{"compound": "the aqueous cleavage of the Si-N bond of Si(OH)2-NH in the ring Si(OH)2NH(SiH2NH)2 (a cluster model of silicon nitride) by HF with H3O⁺", "system": "3 further explicit waters, etchant at 1 mol/L, its parts already together, associative path", "method": "r2SCAN-D4/SMD//B3LYP-D4", "remark": "this method missed its lab check", "Gibbs energy change ΔG for forming the prereaction complex from the separated reactants at 25 °C [kJ/mol]": 2.6, "ΔG of TS1 for Si-F bond formation at 25 °C with respect to the separate reactants [kJ/mol]": 22.7, "G_rel of the 1st intermediate (adduct, T = 25 °C, referenced to separated reactants) [kJ/mol]": -18.9, "Gibbs energy ΔG of transition state 2 (transfer of hydrogen) relative to the infinitely separated reactants at 25 °C [kJ/mol]": -19.9, "relative free energy at 25 °C of the adduct formed as the second intermediate, with the sum of the isolated reactants set to zero [kJ/mol]": -27.3, "relative free energy of the product complex (PC) at 25 °C, with the sum of the isolated reactants set to zero [kJ/mol]": -82.7}
{"compound": "aqueous oxidation of the Si-H bond of Si(SiH3)(NH2)(OH)-H (a cluster model of silicon with nitrogen) by HO2⁻", "system": "3 extra explicit H2O, [etchant] = 1 M, multistep oxidation pathway", "method": "ωB97M-V/C-PCM//B3LYP-D4", "remark": "this method missed its lab check", "Gibbs energy change ΔG for forming the prereaction complex from the separated reactants at 25 °C [kJ/mol]": -4.9, "ΔG of TS1 for Si-O bond formation at 25 °C with respect to the separate reactants [kJ/mol]": 14.2, "ΔGIM relative to the sum of the isolated reactants (adduct intermediate, T = 25 °C) [kJ/mol]": -2.0, "relative free energy of the product complex (PC) at 25 °C, with the sum of the isolated reactants set to zero [kJ/mol]": -447.8}
{"compound": "Ge-Ge bond oxidation by aqueous H2O2 in wet etching of germanium (modeled as a GeH2(OH)-GeH3 cluster)", "system": "3 extra explicit H2O, [etchant] = 1 M, multistep oxidation pathway", "method": "r2SCAN-D4/SMD//B3LYP-D4", "remark": "this method missed its lab check", "Gibbs energy change ΔG for forming the prereaction complex from the separated reactants at 25 °C [kJ/mol]": 14.9, "ΔGIM relative to the sum of the isolated reactants (adduct intermediate, T = 25 °C) [kJ/mol]": 77.3, "relative free energy ΔG of transition state 2 (Ge–O formation with rupture of Ge–Ge and O–O) at 25 °C with the separated reactants taken as zero [kJ/mol]": 104.5, "relative free energy of the product complex (PC) at 25 °C, with the sum of the isolated reactants set to zero [kJ/mol]": -352.3}
{"compound": "the aqueous cleavage of the Si-O bond of Si(OSiH3)(OH)2-OSiH3 (a cluster model of SiO2) by water (helped by HF)", "system": "3 further explicit waters, etchant at 1 mol/L, associative path", "method": "LC-ωPBE-D3(BJ)/SMD//B3LYP-D4", "remark": "this method missed its lab check", "Gibbs energy change ΔG for forming the prereaction complex from the separated reactants at 25 °C [kJ/mol]": 23.6, "ΔG of TS1 for Si-O bond formation at 25 °C with respect to the separate reactants [kJ/mol]": 69.9, "G_rel of the 1st intermediate (adduct, T = 25 °C, referenced to separated reactants) [kJ/mol]": 65.3, "ΔG‡ of TS2 (3 H transfers) measured from the separated reactants at 25 °C [kJ/mol]": 88.0, "relative free energy at 25 °C of the adduct formed as the second intermediate, with the sum of the isolated reactants set to zero [kJ/mol]": 89.8, "Int3 adduct free energy vs. free reactants (25 °C) [kJ/mol]": 88.7}
{"compound": "Si(OH)F2-OSiH3 + NH4⁺/F⁻ (aqueous Si–O cleavage, SiO2 cluster model)", "system": "microsolvated by 3 additional H2O, c(preassociated etchant) = 1 mol/L, associative path", "method": "r2SCAN-D4/SMD//B3LYP-D4", "remark": "this method missed its lab check", "Gibbs energy change ΔG for forming the prereaction complex from the separated reactants at 25 °C [kJ/mol]": 3.5, "ΔG of TS1 for Si-F bond formation at 25 °C with respect to the separate reactants [kJ/mol]": 11.0, "G_rel of the 1st intermediate (adduct, T = 25 °C, referenced to separated reactants) [kJ/mol]": -14.3, "G_rel(TS2) at 25 °C (Si–O bond making, isolated reactants = 0) [kJ/mol]": 16.9, "relative free energy at 25 °C of the adduct formed as the second intermediate, with the sum of the isolated reactants set to zero [kJ/mol]": 7.0, "relative free energy of TS3 (3 H transfers, 25 °C, isolated reactants = 0) [kJ/mol]": 31.0}
{"compound": "the aqueous cleavage of the Si-O bond of Si(OSiH3)F2-OSiH3 (a cluster model of SiO2) by HF2⁻ with NH4⁺", "system": "3 further explicit waters, etchant at 1 mol/L, its parts already together, associative path", "method": "ωB97M-V/SMD//B3LYP-D4", "remark": "this method missed its lab check", "Gibbs energy change ΔG for forming the prereaction complex from the separated reactants at 25 °C [kJ/mol]": 20.1, "ΔG of TS1 for Si-F bond formation at 25 °C with respect to the separate reactants [kJ/mol]": 23.8, "G_rel of the 1st intermediate (adduct, T = 25 °C, referenced to separated reactants) [kJ/mol]": 5.9, "TS2 free energy at 25 °C referenced to infinitely separated reactants (Si-F bond forming, 3 H transfers) [kJ/mol]": 27.8, "relative free energy at 25 °C of the adduct formed as the second intermediate, with the sum of the isolated reactants set to zero [kJ/mol]": -3.5, "G_rel of the 3rd TS (Si-O bond-breaking step, T = 25 °C, zero at isolated reactants) [kJ/mol]": 10.0}
{"compound": "the aqueous cleavage of the Al-O bond of AlF2(H2O)-OAl(OH)2(H2O) (a cluster model of Al2O3) by HF", "system": "3 further explicit waters, etchant at 1 mol/L, a path on which the metal first binds the new group", "method": "LC-ωPBE-D3(BJ)/SMD//B3LYP-D4", "remark": "this method missed its lab check; includes the metal's uptake of water; the metal may hold too few waters; forms with a further bridge, which can be much lower, were left out", "Gibbs energy change ΔG for forming the prereaction complex from the separated reactants at 25 °C [kJ/mol]": -16.4, "Gibbs energy of activation for TS1 measured from the separated reactants (Al-F formation and H transfer, 25 °C) [kJ/mol]": 1.3, "G(intermediate) − G(separated reactants) at 25 °C (bond intact, new non-aqua ligand on the metal) [kJ/mol]": -33.8, "G_rel(TS2) at 25 °C (Al–O bond rupture, isolated reactants = 0) [kJ/mol]": -4.1, "relative free energy of the product complex (PC) at 25 °C, with the sum of the isolated reactants set to zero [kJ/mol]": -30.9}
{"compound": "ScF2(H2O)–OSc(OH)2(H2O) + H3O⁺(aq) (Sc–O acid hydrolysis, Sc2O3 cluster model)", "system": "explicit solvation by 3 extra waters, 1 molar etchant, hydrolytic mechanism", "method": "PBE0-D3(BJ)/SMD//B3LYP-D4", "remark": "this method missed its lab check; includes the metal's uptake of water; the metal may hold too few waters; forms with a further bridge, which can be much lower, were left out", "Gibbs energy change ΔG for forming the prereaction complex from the separated reactants at 25 °C [kJ/mol]": -86.9, "transition-state Gibbs energy with respect to the separated reactants (Sc–O scission, 25 °C) [kJ/mol]": -42.3, "relative free energy of the product complex (PC) at 25 °C, with the sum of the isolated reactants set to zero [kJ/mol]": -77.9}
{"compound": "hydrolytic Si–N scission by the acid H3O⁺(aq) in a Si(NH2)3-NHSiF3 cluster representing silicon nitride", "system": "1 M etchant, 3 more waters treated explicitly, associative channel", "method": "PBE0-D3(BJ)/SMD//B3LYP-D4", "remark": "this method missed its lab check", "Gibbs energy change ΔG for forming the prereaction complex from the separated reactants at 25 °C [kJ/mol]": -20.8, "G_rel of the 1st intermediate (adduct, T = 25 °C, referenced to separated reactants) [kJ/mol]": -22.7, "ΔG‡ of TS2 (3 H transfers) measured from the separated reactants at 25 °C [kJ/mol]": -11.6, "relative free energy at 25 °C of the adduct formed as the second intermediate, with the sum of the isolated reactants set to zero [kJ/mol]": -68.2, "free-energy change at 25 °C on going from the isolated reactants to the third transition state (formation of the Si-O bond) [kJ/mol]": -18.1, "Int3 adduct free energy vs. free reactants (25 °C) [kJ/mol]": -32.2}
{"compound": "hydrolytic Si–N scission by the acid H3O⁺(aq) in a Si(NHSiH3)(NH2)2-NHSiH3 cluster representing silicon nitride", "system": "1 M etchant, 3 more waters treated explicitly, associative channel", "method": "ωB97M-V/SMD//B3LYP-D4", "remark": "this method missed its lab check", "Gibbs energy change ΔG for forming the prereaction complex from the separated reactants at 25 °C [kJ/mol]": -11.4, "ΔG of TS1 for Si-O bond formation at 25 °C with respect to the separate reactants [kJ/mol]": 1.8, "G_rel of the 1st intermediate (adduct, T = 25 °C, referenced to separated reactants) [kJ/mol]": -10.7, "ΔG‡ of TS2 (3 H transfers) measured from the separated reactants at 25 °C [kJ/mol]": 5.7, "relative free energy at 25 °C of the adduct formed as the second intermediate, with the sum of the isolated reactants set to zero [kJ/mol]": -57.7, "Int3 adduct free energy vs. free reactants (25 °C) [kJ/mol]": 9.1}
{"compound": "the aqueous cleavage of the Sn-N bond of Sn(OH)3-NHSn(OH)3 (a cluster model of the oxidised surface of a nitride of Sn) by F⁻", "system": "3 further explicit waters, etchant at 1 mol/L, a path on which the metal first binds the new group", "method": "ωB97M-V/SMD//B3LYP-D4", "remark": "this method missed its lab check; includes the metal's uptake of water; the metal may hold too few waters; forms with a further bridge, which can be much lower, were left out", "Gibbs energy change ΔG for forming the prereaction complex from the separated reactants at 25 °C [kJ/mol]": -84.4, "ΔG of TS1 for Sn-F bond formation at 25 °C with respect to the separate reactants [kJ/mol]": -68.5, "G(intermediate) − G(separated reactants) at 25 °C (bond intact, new non-aqua ligand on the metal) [kJ/mol]": -126.0, "G_rel(TS2) at 25 °C (Sn–N bond rupture, isolated reactants = 0) [kJ/mol]": -54.2, "relative free energy of the product complex (PC) at 25 °C, with the sum of the isolated reactants set to zero [kJ/mol]": -119.3}
{"compound": "the aqueous cleavage of the Ga-O bond of Ga(OH)2(H2O)-OGa(OH)2(H2O) (a cluster model of Ga2O3) by Cl⁻", "system": "3 further explicit waters, etchant at 1 mol/L, a path on which the metal first binds the new group", "method": "LC-ωPBE-D3(BJ)/SMD//B3LYP-D4", "remark": "this method missed its lab check; includes the metal's uptake of water; the metal may hold too few waters; forms with a further bridge, which can be much lower, were left out", "Gibbs energy change ΔG for forming the prereaction complex from the separated reactants at 25 °C [kJ/mol]": -6.5, "Gibbs energy of activation for TS1 measured from the separated reactants (Ga-Cl formation and H transfer, 25 °C) [kJ/mol]": 6.5, "G(intermediate) − G(separated reactants) at 25 °C (bond intact, new non-aqua ligand on the metal) [kJ/mol]": -10.3, "G_rel(TS2) at 25 °C (Ga–O bond rupture, isolated reactants = 0) [kJ/mol]": 18.9, "relative free energy of the product complex (PC) at 25 °C, with the sum of the isolated reactants set to zero [kJ/mol]": 6.1}
{"compound": "breaking of the Si–C bond in Si(OH)2F-CH2SiH3 (model cluster for SiC or SiCO) by aqueous HF", "system": "microsolvated by 3 additional H2O, c(etchant) = 1 mol/L, direct path without an adduct", "method": "PBE0-D3(BJ)/SMD//B3LYP-D4", "remark": "this method missed its lab check", "Gibbs energy change ΔG for forming the prereaction complex from the separated reactants at 25 °C [kJ/mol]": 14.4, "Gibbs energy of the transition state relative to the separated reactants (Si-F forms, Si-C breaks and 3 H transfers, 25 °C) [kJ/mol]": 155.4, "relative free energy of the product complex (PC) at 25 °C, with the sum of the isolated reactants set to zero [kJ/mol]": -66.3}
{"compound": "the aqueous cleavage of the Si-N bond of Si(NH2)2-NH in the ring Si(NH2)2NH(SiH2NH) (a cluster model of silicon nitride) by H3PO4", "system": "3 further explicit waters, etchant at 1 mol/L, associative path", "method": "ωB97M-V/SMD//B3LYP-D4", "remark": "this method missed its lab check", "Gibbs energy change ΔG for forming the prereaction complex from the separated reactants at 25 °C [kJ/mol]": -1.0, "ΔG of TS1 for Si-O bond formation at 25 °C with respect to the separate reactants [kJ/mol]": 10.3, "G_rel of the 1st intermediate (adduct, T = 25 °C, referenced to separated reactants) [kJ/mol]": -32.1, "relative free energy at 25 °C of the adduct formed as the second intermediate, with the sum of the isolated reactants set to zero [kJ/mol]": -89.2, "G_rel of the 3rd TS (Si-N bond-breaking step, T = 25 °C, zero at isolated reactants) [kJ/mol]": -88.5, "relative free energy of the product complex (PC) at 25 °C, with the sum of the isolated reactants set to zero [kJ/mol]": -162.3}
{"compound": "Zn-O bond cleavage in Zn(OH)(H2O)2-OZn(OH)(H2O)2 (a cluster model for In, Ga, Zn or Sn oxides such as IGZO or ITO) by aqueous HF", "system": "3 additional explicit water molecules, 1 M etchant, pathway in which the metal first binds the incoming group", "method": "r2SCAN-D4/SMD//B3LYP-D4", "remark": "this method missed its lab check; includes the metal's uptake of water; the metal may hold too few waters; forms with a further bridge, which can be much lower, were left out", "Gibbs energy change ΔG for forming the prereaction complex from the separated reactants at 25 °C [kJ/mol]": -35.9, "ΔG of TS1 for Zn-F bond formation at 25 °C with respect to the separate reactants [kJ/mol]": -26.7, "G(intermediate) − G(separated reactants) at 25 °C (bond intact, new non-aqua ligand on the metal) [kJ/mol]": -37.9, "G_rel(TS2) at 25 °C (Zn–O bond rupture, isolated reactants = 0) [kJ/mol]": -7.6, "relative free energy of the product complex (PC) at 25 °C, with the sum of the isolated reactants set to zero [kJ/mol]": -30.4}
{"compound": "hydrolytic cleavage of the Si-Si bond of Si(OH)3-SiH3 in liquid water (cluster model for Si)", "system": "pure water, 2 explicit water molecules added, via the associative pathway", "method": "ωB97M-V/C-PCM//B3LYP-D4", "remark": "this method missed its lab check", "Gibbs energy change ΔG for forming the prereaction complex from the separated reactants at 25 °C [kJ/mol]": 11.3, "G_rel of the 1st intermediate (adduct, T = 25 °C, referenced to separated reactants) [kJ/mol]": 102.8, "relative free energy at 25 °C of the adduct formed as the second intermediate, with the sum of the isolated reactants set to zero [kJ/mol]": 67.3, "Gibbs energy of the third transition state relative to the separated reactants (Si-Si breaks, 25 °C) [kJ/mol]": 99.9, "relative free energy of the product complex (PC) at 25 °C, with the sum of the isolated reactants set to zero [kJ/mol]": -102.0}
{"compound": "silicon nitride wet-etch step in which aqueous HF with H3PO4 breaks the Si-N bond of the model cluster Si(NH2)2(OH)-NHSiH3", "system": "microsolvated by 3 additional H2O, c(preassociated etchant) = 1 mol/L, associative path", "method": "ωB97M-V/SMD//B3LYP-D4", "remark": "this method missed its lab check", "Gibbs energy change ΔG for forming the prereaction complex from the separated reactants at 25 °C [kJ/mol]": 9.2, "G_rel of the 1st intermediate (adduct, T = 25 °C, referenced to separated reactants) [kJ/mol]": -77.8, "G_rel(TS2) at 25 °C (Si–O bond making, isolated reactants = 0) [kJ/mol]": -50.9, "relative free energy at 25 °C of the adduct formed as the second intermediate, with the sum of the isolated reactants set to zero [kJ/mol]": -67.2, "Int3 adduct free energy vs. free reactants (25 °C) [kJ/mol]": -104.5, "Gibbs free energy of the fourth transition state (Si-N bond cleavage) relative to the separated reactants at 25 °C [kJ/mol]": -80.0}
{"compound": "the aqueous cleavage of the Al-O bond of [Al(OH)3-OSi(OH)3]⁻ (a cluster model of a silicate of Al) by acid hydrolysis with H3O⁺", "system": "3 further explicit waters, etchant at 1 mol/L, hydrolysis", "method": "ωB97M-V/C-PCM//B3LYP-D4", "remark": "this method missed its lab check; includes the metal's uptake of water; the metal may hold too few waters; forms with a further bridge, which can be much lower, were left out", "Gibbs energy change ΔG for forming the prereaction complex from the separated reactants at 25 °C [kJ/mol]": -36.7, "transition-state Gibbs energy with respect to the separated reactants (Al–O scission, 25 °C) [kJ/mol]": 7.3, "relative free energy of the product complex (PC) at 25 °C, with the sum of the isolated reactants set to zero [kJ/mol]": -10.8}
{"compound": "the aqueous cleavage of the Ge-Ge bond of GeF3-GeH3 (a cluster model of germanium) by OH⁻", "system": "3 further explicit waters, etchant at 1 mol/L, associative path", "method": "ωB97M-V/SMD//B3LYP-D4", "remark": "this method missed its lab check", "Gibbs energy change ΔG for forming the prereaction complex from the separated reactants at 25 °C [kJ/mol]": 33.7, "ΔGIM relative to the sum of the isolated reactants (adduct intermediate, T = 25 °C) [kJ/mol]": -62.5, "Gibbs energy of the second transition state relative to the separated reactants (Ge-O forms, Ge-Ge breaks and H transfer, 25 °C) [kJ/mol]": 75.2, "relative free energy of the product complex (PC) at 25 °C, with the sum of the isolated reactants set to zero [kJ/mol]": -73.5}
{"compound": "the aqueous cleavage of the Si-Si bond of Si(SiH3)2(OH)-SiH3 (a cluster model of silicon) by water", "system": "3 further explicit waters, in pure water, associative path", "method": "r2SCAN-D4/SMD//B3LYP-D4", "remark": "this method missed its lab check", "Gibbs energy change ΔG for forming the prereaction complex from the separated reactants at 25 °C [kJ/mol]": 7.8, "ΔG(separated reactants → TS1) for Si-O formation with 2 H transfers at 25 °C [kJ/mol]": 80.1, "ΔGIM relative to the sum of the isolated reactants (adduct intermediate, T = 25 °C) [kJ/mol]": 80.4, "G_rel of TS2 (Si–Si scission + 2 H transfers, 25 °C, zero at isolated reactants) [kJ/mol]": 101.2, "relative free energy of the product complex (PC) at 25 °C, with the sum of the isolated reactants set to zero [kJ/mol]": -67.8}
{"compound": "cleavage of the Si–O bond by aqueous H2F3⁻ in the Si(OSiH3)2F-OSiH3 cluster model of SiO2", "system": "1 M etchant, 3 more waters treated explicitly, associative channel", "method": "r2SCAN-D4/SMD//B3LYP-D4", "remark": "this method missed its lab check", "Gibbs energy change ΔG for forming the prereaction complex from the separated reactants at 25 °C [kJ/mol]": 24.8, "Gibbs energy of activation for TS1 measured from the separated reactants (Si-F formation and H transfer, 25 °C) [kJ/mol]": 38.8, "ΔGIM relative to the sum of the isolated reactants (adduct intermediate, T = 25 °C) [kJ/mol]": 7.2, "G_rel of the second TS (Si–O bond rupture with 2 H transfers, 25 °C, isolated reactants = 0) [kJ/mol]": 44.8, "relative free energy of the product complex (PC) at 25 °C, with the sum of the isolated reactants set to zero [kJ/mol]": -2.2}
{"compound": "NH3-mediated Si–O bond hydrolysis in Si(OH)3–OSi(OH)3 (SiO2 cluster model) in water", "system": "1 M etchant, 3 more waters treated explicitly, associative channel", "method": "ωB97M-V/C-PCM//B3LYP-D4", "remark": "this method missed its lab check", "Gibbs energy change ΔG for forming the prereaction complex from the separated reactants at 25 °C [kJ/mol]": 2.2, "Gibbs energy of activation for TS1 measured from the separated reactants (Si-O formation and H transfer, 25 °C) [kJ/mol]": 52.5, "ΔGIM relative to the sum of the isolated reactants (adduct intermediate, T = 25 °C) [kJ/mol]": 40.9, "G_rel(TS2) at 25 °C (Si–O bond rupture, isolated reactants = 0) [kJ/mol]": 55.7, "relative free energy of the product complex (PC) at 25 °C, with the sum of the isolated reactants set to zero [kJ/mol]": 20.8}
{"compound": "Si–H bond cleavage in the silicon cluster model SiH(SiH3)2-H by OH⁻ in aqueous solution", "system": "1 further explicit water, etchant at 1 mol/L, associative path", "method": "r2SCAN-D4/SMD//B3LYP-D4", "remark": "this method missed its lab check; with so few waters the separated reactants lie too high, so the etchant seems too reactive", "Gibbs energy change ΔG for forming the prereaction complex from the separated reactants at 25 °C [kJ/mol]": 24.5, "ΔG of TS1 for Si-O bond formation at 25 °C with respect to the separate reactants [kJ/mol]": 34.1, "ΔGIM relative to the sum of the isolated reactants (adduct intermediate, T = 25 °C) [kJ/mol]": 6.2, "Gibbs energy change from the separated reactants to transition state 2 (Si–H bond scission accompanied by hydrogen transfer) at 25 °C [kJ/mol]": 38.9, "relative free energy of the product complex (PC) at 25 °C, with the sum of the isolated reactants set to zero [kJ/mol]": -69.0}
{"compound": "aqueous cleavage of the Si-C bond of Si(OH)3-CH=CH2 (a cluster model of a low-k film, as made or after a plasma) by acid hydrolysis with H3O⁺", "system": "microsolvated by 3 additional H2O, c(etchant) = 1 mol/L, direct path without an adduct", "method": "r2SCAN-D4/SMD//B3LYP-D4", "remark": "this method missed its lab check; probably too high, as the hydronium must stay beside the bond", "Gibbs energy change ΔG for forming the prereaction complex from the separated reactants at 25 °C [kJ/mol]": 21.0, "free energy of activation for step 1 (hydrogen transfer) relative to the separate reactants at 25 °C [kJ/mol]": 116.5, "ΔG (separated reactants → intermediate, bond uncleaved, T = 25 °C) [kJ/mol]": 79.5, "Gibbs energy of the second transition state relative to the separated reactants (Si-O forms and Si-C breaks, 25 °C) [kJ/mol]": 88.5, "relative free energy of the product complex (PC) at 25 °C, with the sum of the isolated reactants set to zero [kJ/mol]": -61.2}